Crystal & Space group & Case & Theory & Result \\
\hline
stannite Cu2CdSnSe4 & I-42m, No. 121 & under 2 GPa pressure & DFT-r2SCAN & change in volume -3.036 % \\
Ba2TiSnO6 & P4/mmm & on the lattice of Sr2TiSnO6 & MACE-MPA-0 (machine-learned potential) & bulk modulus 200 GPa \\